Computed values

revPBE predicts that the (111) surface of cubic Ag2O (space group Pn-3m) (10.9 Å film) has an E_surf of 0.45 J m-2.

EAM (force field) gives B2 MoTa(110) (13.6 Å film) an E_surf of 2.16 J m-2.

PET-OMAD-S (machine-learned potential) predicts that Al2BaSi2(010) (space group Pnma, No. 62) (8.5 Å film) has an E_surf of 0.84 J m-2.

GGA-PBE gives the (001) surface of rock-salt ZrC (space group Fm-3m) (14.0 Å film) (remark: doubtful: it includes the strain energy of another functional's geometry) an E_surf of 1.55 J m-2. Measurements on ZrC (Fm-3m) find a mean surface energy of 0.9 J/m².

PET-OMat-S (machine-learned potential) gives the (100) surface of orthorhombic NiGe (space group Pnma) (7.9 Å film) an E_surf of 1.63 J m-2.

GGA-PBEsol predicts that Ni3Pd2(001) (space group Immm, No. 71) (6.8 Å film) (remark: doubtful: it includes the strain energy of another functional's geometry) has an E_surf of 2.08 J m-2.

SevenNet-0 (machine-learned potential) predicts that the (11-20) surface of AuFeSe2 (space group R3m) (6.2 Å film) (remark: doubtful: the cells may differ in a second way, such as a distortion that only some of them made, so their differences needn't come from the stated change) has an E_surf of 0.15 J m-2.

GGA-PBE predicts that ordered CdS0.5Te0.5(11-20) (space group R3m, No. 160) (4.4 Å film) has an E_surf of 0.16 J m-2.